KAu₄In₆ in No. 187 by DFT-r2SCAN -> modulus of rigidity (G) 21.5 GPa, elastic modulus (E) 58.2 GPa, Poisson's ratio 0.35, D_calc 9.82 g/cm^3, bulk modulus (K) 64.9 GPa, universal anisotropic index 0.08
YAu₃In in No. 59 by DFT-r2SCAN -> formation energy per atom -0.61 eV/atom
La₃Y₂Bi₃ in No. 193 by r2SCAN+rVV10 (remark: metallic, and in good metals electrons carry most of the heat) -> B/G 1.85, longitudinal elastic wave velocity (vl) 3.41 km s⁻¹, shear wave velocity 1.91 km s⁻¹, mean acoustic wave velocity 2.13 km s⁻¹, Debye temp. 200 K, κ_min 0.40 W/m-K
MgIn₂F₄ in No. 139 by DFT-r2SCAN -> average partial charge on magnesium by Bader partitioning 1.79 e, average partial charge on indium by Bader partitioning 0.90 e, average partial charge on fluorine by Bader partitioning -0.90 e
RbBa2PaO5 in Immm by DFT-r2SCAN -> mean Rb Bader volume 28.3 Å^3, mean Ba Bader volume 26.1 Å^3, mean Pa Bader volume 15.6 Å^3, mean O Bader volume 17.3 Å^3
KSnP in No. 160 by DFT-HSE06 -> calculated minimum direct band gap 1.56 eV, bandgap calculated with spin–orbit coupling (SOC) 1.41 eV, calculated direct band gap with SOC 1.55 eV
Sr₂Pd₃Cu in No. 166 by DFT-r2SCAN -> formation energy per atom -0.54 eV/atom
TiTa₄Se₈ in No. 194 by DFT-r2SCAN -> Ti 3d contribution to N(EF) in states per eV per Ti atom 0.72, Ta 5d contribution to N(EF) in states per eV per Ta atom 0.69, Se 4p contribution to N(EF) in states per eV per Se atom 0.085
Sr₂Zn₆Ge₃ in No. 189 by DFT-r2SCAN -> Sr 4d contribution to N(EF) in states per eV per Sr atom 0.39, Zn 3d contribution to N(EF) in states per eV per Zn atom 0.006, Ge 4s contribution to N(EF) in states per eV per Ge atom 0.007, Ge 4p contribution to N(EF) in states per eV per Ge atom 0.16
Na₈Cu₅O₁₀ in No. 8 by DFT-HSE06 -> calculated minimum direct band gap 1.84 eV
Rb₄Cd₂PbGe in No. 38 by r2SCAN shifted to the HSE06 gap -> a-axis refractive index at 589 nm 4.49, refractive index along the b axis at 589 nm 2.43, index of refraction for c-polarized light (589 nm) 4.70
Mg2NiGe2 in C2/m by DFT-r2SCAN -> Ni 3d contribution to N(EF) in states per eV per Ni atom 0.42, Ge 4s contribution to N(EF) in states per eV per Ge atom 0.033, Ge 4p contribution to N(EF) in states per eV per Ge atom 0.40